Calculated properties

formula  symmetry  case  functional  remark  result
amorphous indium gallium zinc oxide with an atomic ratio of In:Ga:Zn = 2:3:1  -  In atom (bonded to 6 O at 2.04 to 2.38 Å), pristine, quenched model 7  HSE06 on r2SCAN geometries  such values missed their lab check, which had only other elements; a learned potential made the glass  quadrupole coupling C_Q of ¹¹⁵In -108 MHz
amorphous indium-zinc oxide (2:1 In:Zn)  -  O atom (bonded to 4 In at 2.11 to 2.26 Å), pristine, quenched model 5  HSE06 on r2SCAN geometries  such values missed their lab check; a learned potential made the glass  quadrupole coupling C_Q of ¹⁷O 1.59 MHz
hexagonal TaSi2  P6_222, No. 180  self-supporting film (orientation (0001), thickness 0.22 nm), number of atomic layers N = 1  PBEsol on rescaled r2SCAN geometries  not checked against measurements; the relaxation wasn't fully converged  excess energy over the bulk crystal (0 K) 2.156 eV/atom; excess energy per nominal surface area (0 K) 2.63 J/m²
RuCl2(CO)3_ad → RuCl2(CO)2_ad + CO_ad on H-precovered RuAl(100) (Al-term., 13.0 H_ad/nm²)  -  1.07 nm² of surface per periodic cell  rev-vdW-DF2  this method missed its lab check on clean surfaces' barriers; the barrier may be too high, as the path starts above the reactants' lowest state; the layer rearranges into a higher form than its reference, and a lower one may exist; the clean surface's value is doubtful  energy of the transition state less that on the clean surface, both relative to the gas -0.34 eV
clean Ni(111)  -  surface Ni atom (bonded to 9 Ni, and to 2 C and Mo of the adsorbate; 0.1 Å above the adsorbate-free surface's top heavy atom) beside reacted Mo(CO)6 (split into C5MoO5 (on Ni) and CO (on Ni)), θ = 1.20 nm⁻²  RPBE ΔSCF on r2SCAN+rVV10 geometries  its lab check passed, but had no case like this; its calibration, in a metal, may not carry over; other products may be lower; about the mean of a spin-split line  core-level Ni 2p3/2 binding energy (from the Fermi level, calibrated to one measured line) 852.15 eV
the reaction SiH3N(CH3)2* → SiH2N(CH3)2* + H* on Si-terminated MnP-type RhSi(011) (axes b < a < c) precovered with 7.6 Cl per nm²  -  1.58 nm² cell  harmonic transition-state theory on RPBE//rev-vdW-DF2  the layer rearranges into a higher form than its reference, and a lower one may exist; may be too fast, as any rise to the separated fragments isn't counted; the reactant is unbound in this method, so this means little  log10 of the forward rate constant in s⁻¹ (200 °C) 13.0; log10 of the forward rate constant in s⁻¹ (300 °C) 13.0; log10 of the forward rate constant in s⁻¹ (400 °C) 13.1
amorphous indium gallium zinc oxide with an atomic ratio of In:Ga:Zn = 4:1:1  -  O vacancy holding one H (charge 0; with one electron trapped on metals)  r²SCAN  not checked against measurements; a learned potential made the glass; such forms are almost never the stable ones; most sites may ionize in a larger cell; some sites aren't minima in HSE06; some sites ionize in HSE06; some sites have a separate and much higher structure than the next lower charge's  standard deviation of the whole ESR pattern from In, Ga and H hyperfine splittings (mean over 10 sites) 214.7 mT; standard deviation of the whole ESR pattern from In, Ga and H hyperfine splittings (lowest of 10 sites) 81.3 mT; standard deviation of the whole ESR pattern from In, Ga and H hyperfine splittings (highest of 10 sites) 473.9 mT; scatter (1σ) of the standard deviation of the whole ESR pattern from In, Ga and H hyperfine splittings (over 10 sites) 128.4 mT
clean CoSi2(111) surface with Si–Co–Si trilayer termination  -  Cl atom (bonded to Si and Co of the surface) of reacted PCl3 (split into P (on Co and Si), 2 × Cl (on Si) and Cl (on Co and Si)), θ = 0.91 nm⁻²  r2SCAN+rVV10  other products may be lower  bond length Cl-Si (to the surface) 2.15 Å; bond length Cl-Co (to the surface) 2.41 Å; height above the adsorbate-free surface's top heavy atom 1.7 Å
amorphous indium gallium zinc oxide with an atomic ratio of In:Ga:Zn = 10:1:1  -  O atom (bonded to 4 In; 3.55 Å from the defect) at an O vacancy holding two H (charge 0; as two H on metals; the missing O was bonded to 2 In and 1 Ga; nearest metals In at 1.8 Å, In at 2.1 Å, Ga at 2.9 Å, In at 3.2 Å and In at 3.5 Å)  r²SCAN  such values missed their lab check; a learned potential made the glass; the sign means little, as η is near 1  quadrupole coupling C_Q of ¹⁷O 1.26 MHz; field-gradient asymmetry η 0.90
In2O3 in the amorphous state  -  In atom (bonded to 6 O at 2.12 to 2.26 Å), pristine, quenched model 5  r²SCAN  such values missed their lab check, which had only other elements; a learned potential made the glass  quadrupole coupling C_Q of ¹¹⁵In 192 MHz; field-gradient asymmetry η 0.70
hexagonal La2O3  P-3m1  N on O's site next to Si on La's site, charge +3, at a 4-fold site of O, C1 symmetry, local vibrational mode: the 2nd highest of 5  HSE06 at r2SCAN's lattice  its lab check passed, but had no case like this  harmonic wavenumber 943 cm-1
Zn4SeS3  P-43m  Ti on Zn's site, an ordered alloy  DD-RSH-CAM  this method missed its lab check on levels  zero phonon line (hole capture at charge 0) 2.02 eV; relaxation energy (hole capture at charge 0) 0.36 eV; mean phonon energy (hole capture at charge 0) 36 meV; lower bound on the Huang Rhys factor (hole capture at charge 0) 10.1; classical barrier to nonradiative capture (hole capture at charge 0) 1.89 eV; emission peak if radiative (hole capture at charge 0) 1.66 eV
HfZrO4  Pc  F on O's site next to Ta on Hf's site, polar orthorhombic phase, Hf and Zr in alternate (001) planes, charge -1, spin 1/2, on the O site with 2 Hf and 2 Zr at a mean 2.19 Å, about C1 symmetry, nucleus: Zr with 6 O at 1.99 to 2.29 Å and 1 F at 2.33 Å, 3.88 Å from the atom with the most spin  PBEsol on HSE06 geometries  hardly checked against measurements for such a metal; this charge is never the stable one; the isotropic part lacks core polarization  axial ⁹¹Zr hyperfine coupling b (A∥ = a + 2b) -1.03 MHz
(10-10)-oriented AlN surface, otherwise free of adsorbates  -  reaction In(CH3)2* + H* → InCH3* + CH4(g) (elimination from an adsorbed fragment; the group's CH3 leaves with the other site's H) at two bonded surface atoms (Al-H and N-In(CH3)2), calculated in a cell of 1.23 square nanometers  r2SCAN+rVV10  the saddle covers only a later part of the step; the surface rearranged as it relaxed  zero-point correction to the activation barrier (from the start of the path) -0.07 eV
α-cristobalite SiO2(101) with 4.9 single silanols per nm²  -  reaction O-Mn(iPr-amd)* + NH3 → O-Mn(NH2)* + HiPr-amd (co-reactant's ligand exchange; following O-H* + Mn(iPr-amd)2 → O-Mn(iPr-amd)* + HiPr-amd; the grafted Mn is bonded to one O and one OH of the surface; iPr-amd = N,N'-diisopropylacetamidinato), 1.63 nm² cell  ωB97M-V//r2SCAN+rVV10  r2SCAN+rVV10 missed its lab check on barriers; a barrierless path may exist  activation barrier (from the adsorbed state) 1.01 eV; transition-state energy (relative to the separated reactants) 0.14 eV; reverse barrier (from the adsorbed products) 0.11 eV
the gas-phase protolysis TaCl5 + HBr → TaBrCl4 + HCl  -  -  ωB97M-V//ωB97X-D3(BJ)  this method missed its lab check on transition metals' reaction enthalpies  reaction enthalpy at 298 K 3.5 kJ/mol; Gibbs energy of reaction at 100 °C and 1 bar 0.9 kJ/mol; Gibbs energy of reaction at 200 °C and 1 bar 0.3 kJ/mol; Gibbs energy of reaction at 300 °C and 1 bar -0.3 kJ/mol; Gibbs energy of reaction at 400 °C and 1 bar -0.9 kJ/mol